First-principles data

r2SCAN gives tetragonal ordered Mg0.5Zn0.5S (No. 115) a Debye velocity vD of 3.28 km/s, a highest acoustic velocity v_max over all propagation directions of 6.27 km/s, a speed of the slowest acoustic mode in its slowest direction of 2.20 km/s, a polycrystalline specific acoustic impedance ρv_L of 17.7 MRayl and a κ_min (Cahill, 300 K) of 0.77 W/(m K).
r²SCAN+rVV10 gives rhombohedral Sb4TeS2 (No. 166) an elastic shear modulus of 21 GPa and an elastic modulus (E) of 52 GPa.
r2SCAN gives orthorhombic Cu2HgSiSe4 (No. 31) an elastic shear modulus of 26 GPa and an elastic modulus (E) of 68 GPa.
Boltzmann equation in r²SCAN+U predicts that trirutile Cr2WO6 (remark: without scattering by spins) has a r2SCAN+U Boltzmann-transport phonon thermal conductivity anisotropy factor (highest/lowest direction) at T = 300 K of 1.09, a κ_lat along the lowest-conductivity axis (T = 300 K, BTE, r²SCAN+U) of 25.87 W/(m K) and an isotropically averaged lattice contribution to the thermal conductivity at 300 K (DFT+U, r2SCAN functional) of 26.63 W/(m K).
r²SCAN+U gives Sr2Ti6O13 (C2/m) a density ρ of 4.28 g/cm3 and an energy above the lowest-energy combination of other phases of 16 meV/atom.
HSE06 gives Tl2SnTe3 (Pnma) a calculated Eg^dir of 1.17 eV.
HSE06 predicts that hexagonal Al3BC3 (No. 194) has a calculated band gap Eg of 2.63 eV.
Meep, on r²SCAN with the gap of HSE06 predicts that monoclinic Ba2VO4 (No. 14) has a wire-grid extinction ratio (ER) at λ = 365 nm of 0.5 dB and a WGP transmission T (λ = 365 nm) of 94 %.
r²SCAN, from the Fermi surface predicts that tetragonal Nb5Te4 (No. 87) has a mean free-carrier plasma frequency ωpl of 2.72 eV.
HSE06, without spin-orbit coupling predicts that monoclinic Na2ZnO2 (No. 14) has a calculated absorber energy bandgap (Eg) in the photodiode of 3.12 eV.
Boltzmann equation in the hybrid HSE06 gives orthorhombic CaV3O7 (No. 62) a κC/(κP + κC) at 300 K (phonon BTE, HSE06) of 9.07 % and a phonon ⟨Γ/ω⟩ at 300 K (HSE06, BTE) of 1.54 %.
r²SCAN+rVV10 predicts that trigonal ZrZn2Ge2 (No. 164) has a calculated band gap Eg of 0.00 eV.